Simulation summary

Task: estimate the GGA-PBEsol result for tetragonal CaInSn2 (space group P4/mmm).
Answer: calculated band gap 0.00 eV